Relaxed structures from a DFT study of these cases:
- Rh in place of one Cu atom in the top plane of the Cu(100) surface
- Rh in place of one Cu atom 1.8 Å below the Cu(100) surface
- Rh in place of one Cu atom 3.6 Å below the Cu(100) surface
- Rh in place of one Cu atom 5.4 Å below the Cu(100) surface

They can include metastable forms, forms that only their symmetry keeps from distorting, and reference structures, such as a clean host or a free molecule. Many lattices were held, and may come from another functional. Learned potentials proposed many of the starting structures, and made any amorphous part.

A slab (62 Cu and 1 Rh atoms), relaxed in rev-vdW-DF2 with the first 18 atoms held:
63
Lattice="7.6515 0 0 0 7.6515 0 0 0 24.3" pbc="T T F"
Cu 1.275 1.275 5.5
Cu 3.826 1.275 5.5
Cu 6.376 1.275 5.5
Cu 1.275 3.826 5.5
Cu 3.826 3.826 5.5
Cu 6.376 3.826 5.5
Cu 1.275 6.376 5.5
Cu 3.826 6.376 5.5
Cu 6.376 6.376 5.5
Cu 0 0 7.303
Cu 2.55 0 7.303
Cu 5.101 0 7.303
Cu 0 2.55 7.303
Cu 2.55 2.55 7.303
Cu 5.101 2.55 7.303
Cu 0 5.101 7.303
Cu 2.55 5.101 7.303
Cu 5.101 5.101 7.303
Cu 1.275 1.276 9.11
Cu 3.826 1.276 9.111
Cu 6.376 1.276 9.109
Cu 1.276 3.826 9.111
Cu 3.826 3.826 9.111
Cu 6.375 3.826 9.11
Cu 1.275 6.376 9.109
Cu 3.826 6.376 9.11
Cu 6.376 6.376 9.108
Cu 0 0 10.92
Cu 2.549 0 10.917
Cu 5.101 0.001 10.92
Cu 0 2.55 10.917
Cu 2.55 2.55 10.917
Cu 5.101 2.55 10.917
Cu 0 5.101 10.92
Cu 2.55 5.102 10.917
Cu 5.1 5.101 10.92
Cu 1.275 1.275 12.728
Cu 3.826 1.275 12.727
Cu 6.376 1.274 12.724
Cu 1.275 3.826 12.727
Cu 3.826 3.826 12.727
Cu 6.376 3.825 12.724
Cu 1.274 6.377 12.724
Cu 3.825 6.376 12.724
Cu 6.375 6.376 12.721
Cu 0 0.001 14.528
Cu 2.548 0 14.536
Cu 5.099 0 14.526
Cu 0 2.549 14.536
Cu 5.104 2.549 14.535
Cu 2.551 2.551 14.541
Cu 0 5.099 14.526
Cu 2.549 5.104 14.535
Cu 5.099 5.099 14.524
Cu 1.274 1.276 16.294
Cu 3.829 1.276 16.293
Cu 6.376 1.292 16.31
Cu 1.275 3.83 16.292
Cu 3.83 3.831 16.291
Cu 6.376 3.799 16.309
Cu 1.293 6.377 16.31
Cu 3.8 6.377 16.309
Rh 6.373 6.372 16.343

A slab (62 Cu and 1 Rh atoms), relaxed in rev-vdW-DF2 with the first 18 atoms held:
63
Lattice="7.6515 0 0 0 7.6515 0 0 0 24.3" pbc="T T F"
Cu 1.275 1.275 5.5
Cu 3.826 1.275 5.5
Cu 6.376 1.275 5.5
Cu 1.275 3.826 5.5
Cu 3.826 3.826 5.5
Cu 6.376 3.826 5.5
Cu 1.275 6.376 5.5
Cu 3.826 6.376 5.5
Cu 6.376 6.376 5.5
Cu 0 0 7.303
Cu 2.55 0 7.303
Cu 5.101 0 7.303
Cu 0 2.55 7.303
Cu 2.55 2.55 7.303
Cu 5.101 2.55 7.303
Cu 0 5.101 7.303
Cu 2.55 5.101 7.303
Cu 5.101 5.101 7.303
Cu 1.277 1.277 9.111
Cu 3.826 1.275 9.109
Cu 6.374 1.277 9.111
Cu 1.275 3.826 9.109
Cu 3.826 3.826 9.108
Cu 6.376 3.826 9.109
Cu 1.277 6.375 9.111
Cu 3.826 6.376 9.109
Cu 6.374 6.375 9.111
Cu 0 0 10.919
Cu 2.549 0 10.92
Cu 5.102 0 10.92
Cu 0 2.549 10.92
Cu 2.551 2.551 10.918
Cu 5.1 2.551 10.918
Cu 0 5.103 10.92
Cu 2.551 5.1 10.918
Cu 5.1 5.1 10.918
Cu 1.285 1.286 12.72
Cu 3.825 1.278 12.729
Cu 6.366 1.286 12.72
Cu 1.278 3.826 12.729
Cu 3.826 3.826 12.732
Cu 6.374 3.826 12.729
Cu 1.285 6.367 12.72
Cu 3.826 6.374 12.729
Cu 6.366 6.367 12.72
Cu 2.57 0.001 14.545
Cu 5.081 0.001 14.545
Cu 0 2.571 14.545
Cu 2.553 2.554 14.544
Cu 5.097 2.554 14.544
Cu 0 5.081 14.545
Cu 2.554 5.098 14.543
Cu 5.098 5.098 14.543
Rh 0 0 14.575
Cu 1.301 1.302 16.33
Cu 3.825 1.286 16.312
Cu 6.35 1.302 16.33
Cu 1.285 3.827 16.311
Cu 3.825 3.827 16.313
Cu 6.366 3.826 16.311
Cu 1.302 6.351 16.33
Cu 3.826 6.367 16.311
Cu 6.35 6.351 16.33

A slab (62 Cu and 1 Rh atoms), relaxed in rev-vdW-DF2 with the first 18 atoms held:
63
Lattice="7.6515 0 0 0 7.6515 0 0 0 24.3" pbc="T T F"
Cu 1.275 1.275 5.5
Cu 3.826 1.275 5.5
Cu 6.376 1.275 5.5
Cu 1.275 3.826 5.5
Cu 3.826 3.826 5.5
Cu 6.376 3.826 5.5
Cu 1.275 6.376 5.5
Cu 3.826 6.376 5.5
Cu 6.376 6.376 5.5
Cu 0 0 7.303
Cu 2.55 0 7.303
Cu 5.101 0 7.303
Cu 0 2.55 7.303
Cu 2.55 2.55 7.303
Cu 5.101 2.55 7.303
Cu 0 5.101 7.303
Cu 2.55 5.101 7.303
Cu 5.101 5.101 7.303
Cu 1.275 1.275 9.114
Cu 3.827 1.276 9.109
Cu 6.373 1.276 9.108
Cu 1.276 3.827 9.109
Cu 3.828 3.828 9.111
Cu 6.373 3.828 9.11
Cu 1.275 6.373 9.108
Cu 3.828 6.373 9.11
Cu 6.373 6.373 9.109
Cu 2.562 2.562 10.906
Cu 5.1 2.553 10.924
Cu 7.636 2.563 10.906
Cu 2.553 5.101 10.924
Cu 5.101 5.101 10.93
Cu 7.647 5.101 10.924
Cu 2.563 7.637 10.906
Cu 5.101 7.648 10.924
Cu 7.636 7.637 10.905
Rh 1.274 1.274 12.721
Cu 3.848 1.275 12.74
Cu 6.355 1.275 12.74
Cu 1.275 3.847 12.74
Cu 3.823 3.824 12.742
Cu 6.375 3.823 12.742
Cu 1.274 6.355 12.74
Cu 3.823 6.376 12.742
Cu 6.375 6.376 12.743
Cu 5.1 0.001 14.558
Cu 5.1 2.548 14.559
Cu 2.556 2.557 14.572
Cu 7.642 2.557 14.572
Cu 0.001 5.1 14.558
Cu 2.548 5.1 14.559
Cu 5.1 5.1 14.554
Cu 2.557 7.642 14.572
Cu 7.642 7.642 14.572
Cu 1.274 1.275 16.325
Cu 3.819 1.275 16.319
Cu 6.38 1.275 16.319
Cu 1.275 3.82 16.319
Cu 3.829 3.831 16.316
Cu 6.37 3.83 16.315
Cu 1.275 6.38 16.319
Cu 3.83 6.371 16.315
Cu 6.371 6.37 16.315

A slab (62 Cu and 1 Rh atoms), relaxed in rev-vdW-DF2 with the first 18 atoms held:
63
Lattice="7.6515 0 0 0 7.6515 0 0 0 24.3" pbc="T T F"
Cu 1.275 1.275 5.5
Cu 3.826 1.275 5.5
Cu 6.376 1.275 5.5
Cu 1.275 3.826 5.5
Cu 3.826 3.826 5.5
Cu 6.376 3.826 5.5
Cu 1.275 6.376 5.5
Cu 3.826 6.376 5.5
Cu 6.376 6.376 5.5
Cu 0 0 7.303
Cu 2.55 0 7.303
Cu 5.101 0 7.303
Cu 0 2.55 7.303
Cu 2.55 2.55 7.303
Cu 5.101 2.55 7.303
Cu 0 5.101 7.303
Cu 2.55 5.101 7.303
Cu 5.101 5.101 7.303
Cu 1.287 1.287 9.098
Cu 3.826 1.279 9.116
Cu 6.365 1.287 9.098
Cu 1.279 3.826 9.116
Cu 3.826 3.826 9.118
Cu 6.372 3.826 9.116
Cu 1.287 6.365 9.098
Cu 3.826 6.373 9.116
Cu 6.364 6.364 9.098
Rh 0 0 10.932
Cu 2.568 0.001 10.93
Cu 5.084 0 10.93
Cu 2.549 2.549 10.93
Cu 5.103 2.549 10.93
Cu 0 2.568 10.93
Cu 0 5.083 10.93
Cu 2.549 5.103 10.93
Cu 5.103 5.103 10.93
Cu 3.826 1.28 12.746
Cu 1.28 3.826 12.746
Cu 3.826 3.826 12.744
Cu 6.372 3.826 12.746
Cu 3.826 6.372 12.746
Cu 1.287 1.288 12.765
Cu 6.364 1.287 12.765
Cu 1.287 6.364 12.765
Cu 6.364 6.364 12.765
Cu 0 0 14.56
Cu 2.554 0 14.563
Cu 5.097 0 14.563
Cu 0 2.555 14.563
Cu 2.55 2.551 14.564
Cu 5.101 2.55 14.564
Cu 0 5.097 14.563
Cu 2.55 5.102 14.564
Cu 5.102 5.101 14.564
Cu 1.275 1.276 16.316
Cu 3.826 1.277 16.322
Cu 6.376 1.276 16.316
Cu 1.277 3.827 16.322
Cu 3.826 3.826 16.315
Cu 6.374 3.826 16.322
Cu 1.276 6.377 16.316
Cu 3.826 6.374 16.322
Cu 6.376 6.376 16.316
